First-principles data

With GGA-PBEsol, we obtain for Ta5MoSi2 (P-4m2) a near-Fermi-level density of states (DOS, window half-width ≈ 0.2 eV) of 0.861 states/eV per atom, an isotropic shear modulus μ (Hill approximation) of 109.0 GPa, a Young's modulus (Voigt–Reuss–Hill average) of 280.8 GPa, a c11 of 399.1 GPa, a c12 of 134.2 GPa and a c13 of 123.2 GPa.

With SevenNet-l3i5 (machine-learned potential), we obtain for Sr2CaInN3 (P4/mmm) (remark: without LO-TO splitting) a top zone-centre optical mode of 599 cm-1.

Calculations on AuGeAs2 (C2/m) (under 20 GPa) with r²SCAN+SOC (remark: doubtful) yield a Fermi-surface average of vF of 10.00 10⁵ m/s.

Calculations on L21 MnFe2Si (under +2.4% shear between [110] and [001]) with r²SCAN yield a near-Fermi-level density of states (DOS, window half-width ≈ 0.2 eV) of 0.912 states/eV per atom, a Fermi-surface average of vF of 1.544 10⁵ m/s, a near-EF spin polarization of 99.31 %, a highest spin moment of any atom of 2.837 Bohr magnetons, a strain energy of 3.762 meV/atom and a shear stress of 4.703 GPa.

With GGA-PBEsol, we obtain for AcCuF6 (C2/m) (remark: doubtful) a mh* (harmonic average over directions) of 2.206 mₑ.

Calculations on Nb2MoAu (P4/mmm) with GGA-PBEsol yield a near-Fermi-level density of states (DOS, window half-width ≈ 0.2 eV) of 0.866 states/eV per atom, a Fermi-surface average of vF of 3.737 10⁵ m/s, an isotropic shear modulus μ (Hill approximation) of 58.66 GPa, a Young's modulus (Voigt–Reuss–Hill average) of 161.0 GPa, a c11 of 293.2 GPa and a c12 of 180.4 GPa.

With SOGGA, we obtain for AlP2 (P6/mmm) (remark: doubtful: it relaxed to a cell whose proportions differ from the given one's by over 8%) a cell volume per atom of 15 Å³ per atom.

With r²SCAN, we obtain for Si2CN4 (Aea2) (under +1.5% shear between [001] and [100]) (remark: without LO-TO splitting) a top zone-centre optical mode of 2336 cm-1.

Calculations on CeTaSbO (P4/nmm) with r²SCAN (remark: doubtful: the cell isn't fully relaxed) yield a cell volume per atom of 20 Å³ per atom.

With LAK, we obtain for CaScS2 (P4/mmm) a cell volume per atom of 21 Å³ per atom.

Calculations on YCoAl5 (P4/mmm) (+3% axial strain in the [100] direction) with r²SCAN+rVV10 yield a theoretical E_gap of 0.0 eV.

Calculations on MgMnPt4Au2N2 (I4/mmm) (on the lattice of MgMnNi4Au2N2) with HISS yield a net spin moment of 0.4 μ_B/atom.